formula, space group, system, functional, remark, result
GaMnRuTa, F-43m, "(110) surface, d_slab = 4.3 Å", PBEsol, -, avg. NN distance r_NN 2.481 Å; slab thickness d between the centres of the outermost atoms 2.630 Å; shortest interatomic contact 2.437 Å
AuPd3W, Cm, -, r²SCAN, -, average distance between Pd and its 12 nearest neighbours 2.790 Å; average distance between Au and its 12 nearest neighbours 2.798 Å
V, Im-3m, "Ti substituting for V, 3.12% Ti", HSE06, -, mean density of states in a window of roughly ±0.4 eV centred on E_F 1.273 states/eV per atom
Y2Cu2GeSn, P3m1, "neutral Cu vacancy (7-fold site), 24-atom cell, from the pure elements", SevenNet-l3i5 (machine-learned potential), -, defect formation energy 0.65 eV
Nb2RhAu2, Immm, -, SevenNet-l3i5 (machine-learned potential), -, G_VRH 23.80 GPa; E_VRH 68.62 GPa; Voigt-Reuss-Hill Poisson ratio ν_VRH 0.441; longitudinal acoustic velocity (polycrystalline average) 4.161 km s⁻¹; aggregate shear-wave velocity V_S 1.348 km s⁻¹; Debye temperature from elastic constants 176.6 K
As2La2O2PdZn, P-4m2, "neutral vacant lanthanum site (Va_La), 32 atoms/cell", BEEF-vdW, -, mean density of states in a window of roughly ±0.4 eV centred on E_F 0.381 states/eV per atom
Co2GaIr2Mn2Si, P-4m2, "copper substitutional on gallium (Cu_Ga), 1 of 4 replaced", r²SCAN+rVV10, -, energy of substitution 1.71 eV
MnP-type platinum silicide, -, "scandium substitutional on platinum (Sc_Pt), 1 of 16 replaced", HSE06, -, mean density of states in a window of roughly ±0.4 eV centred on E_F 0.214 states/eV per atom
Pd2RuTa, P4/mmm, "nickel substitutional on ruthenium (Ni_Ru), 1 of 8 replaced", HSE03, -, mean density of states in a window of roughly ±0.4 eV centred on E_F 0.443 states/eV per atom
cuprite (cuprous oxide), -, "platinum substitutional on copper (Pt_Cu), 1 of 16 replaced", HSE06, doubtful: it includes the strain energy of another functional's geometry, energy of substitution 1.27 eV
Ba2Br5PSr2, Immm, -, optB88-vdW, -, m_e* 0.46 mₑ
Ta2V3W, R-3m, "neutral oxygen at an interstitial site (O_i), 24 atoms/cell", r²SCAN, "doubtful: the average over energy may be far from the value at the Fermi level itself, and can even change the other way", mean density of states in a window of roughly ±0.4 eV centred on E_F 0.572 states/eV per atom